Calculated properties

MS2 run on CoHgS₂ in P6₃/mmc, in the unit cell of AuCoS₂ finished: density of states N(E) averaged over approximately EF ± 0.2 eV = 0.470 states/eV per atom